Computed values

At the LDA level, the (0 1 0) face of Fe-Ir compound FeIr$_{5}$ (space group No. 8) (8.1 Å thick) shows a density of states within about 0.2 eV of the Fermi level of 1.311 states/eV per atom, a spin polarisation near the Fermi level of -1.54 % and a largest spin moment on one atom of 2.910 μB.

According to HSE06, the (0 1 0) face of cadmium mercury zinc selenide (CdHg$_{2}$Zn$_{2}$Se$_{5}$) (space group No. 44) (4.2 Å thick) has an ionization potential of 5.88 eV.

According to r²SCAN, Br substituting for S (site 1 of 2) in SnHgS2 (space group P3m1) (1 in 18) has a substitution energy of 0.20 eV.

According to PBEsol, the (11-20) face of Ni-Ag-Cu compound NiAgCu$_{5}$ (space group No. 160) (6.5 Å thick) has a density of states within about 0.2 eV of the Fermi level of 0.507 states/eV per atom, a spin polarisation near the Fermi level of -21.63 % and a largest spin moment on one atom of 0.466 μB.

At the MS2 level, a two-dimensional structure of nickel dichloride (space group No. 186) (1L) shows an ionization potential of 7.09 eV.

At the PBEsol+DMFT level, the (1 1 0) face of Rh-Co-Zn-Sn compound RhCoZnSn (space group No. 216) (8.6 Å thick) shows a largest lasting moment of a d shell in the paramagnet of 0.785 μB, a largest instantaneous moment of a d shell of 1.489 μB and a mass enhancement of the quasiparticles of 2.024.

At the PBEsol+D3(BJ) level, Ge substituting for P in KPO2F2 (space group Pnma) (1 in 4) shows a net spin moment of the cell of 1 μB and a largest spin moment on one atom of 0.514 μB.

According to rev-vdW-DF2, Co substituting for W in 2H-WS2 (space group P63/mmc) (1 in 8) (remark: doubtful: the moment doesn't fit the electron count, so bands are partly filled on this k-mesh) has a net spin moment of the cell of 2.128 μB and a largest spin moment on one atom of 1.286 μB.